Q: What does PBEsol+D3(BJ) give for MgBa2H6 in Fm-3m?
A: The lowest optical phonon at the zone centre (negative if imaginary) is 108.0 cm⁻¹, the mean electronic relative permittivity is 5.125, the long-wavelength refractive index (mean over directions) is 2.264 and the birefringence (extraordinary less ordinary index) is 0.000.

Task: estimate the r²SCAN+D3(BJ) result for TiMoS2Te2 in P3m1.
Answer: lowest optical phonon at the zone centre (negative if imaginary) 24.76 cm⁻¹

Task: estimate the SevenNet-0+D3(BJ) (machine-learned potential) result for NbTaO2Br4I2 in Cm (+1.6% uniaxial strain along [001], other dimensions held).
Answer: lowest optical phonon at the zone centre (negative if imaginary) -115.7 cm⁻¹

Q: What does HSE06 give for Cu2As in Fm-3m (on the lattice of Rh2As)?
A: The lowest optical phonon at the zone centre (negative if imaginary) is 134.7 cm⁻¹.

Task: estimate the PET-OMAD-S (machine-learned potential) result for Al4LaY in F-43m.
Answer: lowest optical phonon at the zone centre (negative if imaginary) 116.2 cm⁻¹

Q: What does PET-OMat-S (machine-learned potential) give for RuGa2 in Fddd (at 1.5 GPa)?
A: The lowest optical phonon at the zone centre (negative if imaginary) is 73.36 cm⁻¹.

Task: estimate the MACE-MPA-0 (machine-learned potential) result for Ag4TiMg3 in P4/mmm.
Answer: lowest optical phonon at the zone centre (negative if imaginary) 54.44 cm⁻¹

Task: estimate the PET-OMat-S (machine-learned potential) result for Ga5N3Sb2 in R3m.
Answer: lowest optical phonon at the zone centre (negative if imaginary) -27.73 cm⁻¹

Q: What does PET-OMat-S (machine-learned potential) give for AgNb8 in I4/mmm (+0.5% biaxial strain in the (001) plane)?
A: The lowest optical phonon at the zone centre (negative if imaginary) is 96.79 cm⁻¹.

Task: estimate the MACE-MPA-0 (machine-learned potential) result for Bi2Sn2Mg in Cmc21 (on the lattice of MgSn2Sb2).
Answer: lowest optical phonon at the zone centre (negative if imaginary) 19.65 cm⁻¹

Q: What does PET-OMat-S (machine-learned potential) give for SiAs (silicon arsenide) in I4mm (on the lattice of GeAs)?
A: The lowest optical phonon at the zone centre (negative if imaginary) is 164.5 cm⁻¹.

Task: estimate the PBEsol result for BiLi4RbCsSb in Pmm2 (at 2 GPa).
Answer: lowest optical phonon at the zone centre (negative if imaginary) 42.99 cm⁻¹

Task: estimate the PBEsol result for YInO3 in Pnma.
Answer: lowest optical phonon at the zone centre (negative if imaginary) 28.81 cm⁻¹, mean electronic relative permittivity 4.664 and long-wavelength refractive index (mean over directions) 2.160

Q: What does PBEsol give for TaK3SeTe3 in R3m (+2.4% uniaxial strain along [1-100], other dimensions held)?
A: The lowest optical phonon at the zone centre (negative if imaginary) is 42.95 cm⁻¹.

Q: What does PET-OMat-S (machine-learned potential) give for Zn4SSe3 in P3m1 (at 3 GPa)?
A: The lowest optical phonon at the zone centre (negative if imaginary) is 42.18 cm⁻¹.

Q: What does rev-vdW-DF2 give for As2Se3 (arsenic triselenide) in P-3m1 (at 4 GPa)?
A: The lowest optical phonon at the zone centre (negative if imaginary) is 74.53 cm⁻¹, the mean lattice thermal conductivity at 300 K is 3.025 W/(m K), the lattice thermal conductivity across the c axis at 300 K is 3.756 W/(m K), the lattice thermal conductivity along the c axis at 300 K is 1.564 W/(m K) and the mean lattice thermal conductivity at 300 K with a single isotope of each element is 3.046 W/(m K).
As measured, As2Se3 (amorphous) at ambient pressure has a thermal conductivity of 0.205 W/(m K). As measured, As2Se3 (phase not stated) at ambient pressure has a thermal conductivity of 1.4 W/(m K) (298 K).

Q: What does LDA give for Li2RbF3 in Immm?
A: The lowest optical phonon at the zone centre (negative if imaginary) is 118.9 cm⁻¹.

Task: estimate the PBEsol result for Nb3TaAs2P2 in Cm (-3.6% biaxial strain in the (001) plane, other dimensions held).
Answer: lowest optical phonon at the zone centre (negative if imaginary) 143.3 cm⁻¹

Task: estimate the PBEsol result for In2BNAs2 in P3m1.
Answer: lowest optical phonon at the zone centre (negative if imaginary) 33.28 cm⁻¹

Q: What does LDA give for TeAsBr in P3m1 (on the lattice of TeAsCl)?
A: The lowest optical phonon at the zone centre (negative if imaginary) is 95.30 cm⁻¹.

Q: What does r²SCAN give for Ga5ZnZr2 in Cmmm?
A: The lowest optical phonon at the zone centre (negative if imaginary) is -40.46 cm⁻¹.

Q: What does HSE06 give for Nb2ZnGa5 in Cmmm?
A: The lowest optical phonon at the zone centre (negative if imaginary) is 85.35 cm⁻¹.

Q: What does PBEsol give for AuAgIn4 in P4/mmm?
A: The lowest optical phonon at the zone centre (negative if imaginary) is 53.96 cm⁻¹.

Q: What does SevenNet-0 (machine-learned potential) give for Rb3AsO4 (rubidium arsenate) in P63?
A: The lowest optical phonon at the zone centre (negative if imaginary) is 40.60 cm⁻¹.